First-principles data

With DD-RSH-CAM, we obtain for copper at the hafnium position (CuHf) in HfO2 (space group Pca2_1) a nearest-neighbour Cu–O distance, charge state -2 of 1.98 Å, a distance of the Cu atom from the lattice site, charge -2 of 0.25 Å, a nearest-neighbour Cu–O distance, charge state -3 of 2.08 Å and a distance of the Cu atom from the lattice site, charge -3 of 0.31 Å.
Calculations on copper at the hafnium position (CuHf) in ordered Hf0.5Zr0.5O2 (space group P-1) (an ordered alloy) with DD-RSH-CAM yield a nearest-neighbour Cu–O distance, charge state -3 of 2.05 Å and a distance of the Cu atom from the lattice site, charge -3 of 0.31 Å.
With HSE06, we obtain for copper at the lead position (CuPb) in Pb2ZrTiO6 (space group R3m) (on the 3a site with 9 O neighbours at a mean 2.77 Å) (remark: this charge state isn't settled) a nearest-neighbour Cu–O distance, charge state +1 of 1.82 Å, a distance of the Cu atom from the lattice site, charge +1 of 1.51 Å, a nearest-neighbour Cu–O distance, charge state 0 of 1.95 Å, a distance of the Cu atom from the lattice site, charge 0 of 1.40 Å, a nearest-neighbour Cu–O distance, charge state -1 of 1.99 Å and a distance of the Cu atom from the lattice site, charge -1 of 1.24 Å.
With r2SCAN, we obtain for copper at the lithium position (CuLi) in ferroelectric LiTaO3 a nearest-neighbour Cu–O distance, charge state +4 of 1.91 Å, a distance of the Cu atom from the lattice site, charge +4 of 0.30 Å, a nearest-neighbour Cu–O distance, charge state +3 of 1.90 Å, a distance of the Cu atom from the lattice site, charge +3 of 0.25 Å, a nearest-neighbour Cu–O distance, charge state +2 of 2.01 Å and a distance of the Cu atom from the lattice site, charge +2 of 0.22 Å.
Calculations on copper at the tin position (CuSn) in rutile SnO2 with DD-RSH-CAM yield a nearest-neighbour Cu–O distance, charge state -2 of 2.06 Å and a distance of the Cu atom from the lattice site, charge -2 of 0.00 Å.
Calculations on copper at the titanium position (CuTi) in rhombohedral BaTiO3 with HSE06 yield a nearest-neighbour Cu–O distance, charge state -1 of 1.98 Å, a distance of the Cu atom from the lattice site, charge -1 of 0.11 Å, a nearest-neighbour Cu–O distance, charge state -2 of 2.04 Å, a distance of the Cu atom from the lattice site, charge -2 of 0.11 Å, a nearest-neighbour Cu–O distance, charge state -3 of 2.13 Å and a distance of the Cu atom from the lattice site, charge -3 of 0.04 Å.
Calculations on a copper interstitial (Cu_i) in sapphire (Al2O3) with DD-RSH-CAM yield a nearest-neighbour Cu–O distance, charge state +3 of 1.89 Å, a nearest-neighbour Cu–O distance, charge state +2 of 1.91 Å, a nearest-neighbour Cu–O distance, charge state +1 of 2.03 Å and a nearest-neighbour Cu–O distance, charge state -1 of 2.07 Å.
With HSE06, we obtain for a copper interstitial (Cu_i) in wurtzite BeO (remark: this charge state isn't settled) a nearest-neighbour Cu–O distance, charge state -3 of 1.79 Å and a nearest-neighbour Cu–O distance, charge state -4 of 1.91 Å.